Calculated properties

Sc2Zn3Zr (space group P-3m1)
functional: r²SCAN
mean Sc Bader volume: 12.2 Å^3
mean Zr Bader volume: 17.8 Å^3
mean Zn Bader volume: 22.8 Å^3

La4SrTe8Y3 (space group R-3m)
functional: r2SCAN+rVV10
mean Sr Bader volume: 18.8 Å^3
mean La Bader volume: 25.1 Å^3
mean Y Bader volume: 17.6 Å^3
mean Te Bader volume: 42.7 Å^3

La3Si4Sr3 (space group Amm2)
functional: r²SCAN
mean Sr Bader volume: 22.3 Å^3
mean La Bader volume: 29.4 Å^3
mean Si Bader volume: 34.5 Å^3

Se5Y2Zr (space group Pnma)
functional: r²SCAN
mean Y Bader volume: 15.3 Å^3
mean Zr Bader volume: 13.4 Å^3
mean Se Bader volume: 28.8 Å^3

BaH6Li2Sr (space group Fm-3m)
functional: r²SCAN
mean Li Bader volume: 3.3 Å^3
mean Ba Bader volume: 24.6 Å^3
mean Sr Bader volume: 19.1 Å^3
mean H Bader volume: 11.5 Å^3

HPSrTc (space group P4/nmm)
functional: r²SCAN
mean Sr Bader volume: 18.3 Å^3
mean Tc Bader volume: 16.8 Å^3
mean P Bader volume: 22.7 Å^3
mean H Bader volume: 11.7 Å^3

CrPd2Pt (space group I-4m2)
functional: r²SCAN
mean Cr Bader volume: 10.2 Å^3
mean Pd Bader volume: 15.3 Å^3
mean Pt Bader volume: 18.1 Å^3

EuGe2O7V (space group C2)
functional: r2SCAN+U
mean Eu Bader volume: 16.0 Å^3
mean Ge Bader volume: 7.7 Å^3
mean V Bader volume: 7.9 Å^3
mean O Bader volume: 14.2 Å^3